Ga₃Pd₂ (P3̄m1); r²SCAN; spectrally averaged (700–1350 nm) volume-normalised absorption of a small nanosphere in water: 6.6 μm² per μm³; spectrally averaged (400–700 nm) volume-normalised absorption of a small nanosphere in water: 14.0 μm² per μm³
SrTiTa2S6 (P-31m); r²SCAN; spectrally averaged (700–1350 nm) volume-normalised absorption of a small nanosphere in water: 12.1 μm² per μm³; spectrally averaged (400–700 nm) volume-normalised absorption of a small nanosphere in water: 23.0 μm² per μm³
YRh6Ge4 (P-6m2); r²SCAN; spectrally averaged (700–1350 nm) volume-normalised absorption of a small nanosphere in water: 4.5 μm² per μm³; spectrally averaged (400–700 nm) volume-normalised absorption of a small nanosphere in water: 14.1 μm² per μm³
Nb2In7C (P-3m1); r²SCAN; spectrally averaged (700–1350 nm) volume-normalised absorption of a small nanosphere in water: 1.7 μm² per μm³; spectrally averaged (400–700 nm) volume-normalised absorption of a small nanosphere in water: 6.9 μm² per μm³
AlRuReZr (F4̄3m); r²SCAN+rVV10; spectrally averaged (700–1350 nm) volume-normalised absorption of a small nanosphere in water: 8.7 μm² per μm³; spectrally averaged (400–700 nm) volume-normalised absorption of a small nanosphere in water: 9.4 μm² per μm³
Pd₄HfMg₃ (Im3̄m), wavelength: 633, thickness: 10; GGA-PBEsol; spectrally averaged (700–1350 nm) volume-normalised absorption of a small nanosphere in water: 5.9 μm² per μm³; average interband ε_2 from 800 to 2500 nm: 25.7
PdTe₃Se₂ (P3̄m1); r²SCAN+rVV10; spectrally averaged (700–1350 nm) volume-normalised absorption of a small nanosphere in water: 1.9 μm² per μm³; spectrally averaged (400–700 nm) volume-normalised absorption of a small nanosphere in water: 11.6 μm² per μm³
PtMg₂Si (P6₃/mmc); r²SCAN; spectrally averaged (700–1350 nm) volume-normalised absorption of a small nanosphere in water: 6.2 μm² per μm³; spectrally averaged (400–700 nm) volume-normalised absorption of a small nanosphere in water: 13.8 μm² per μm³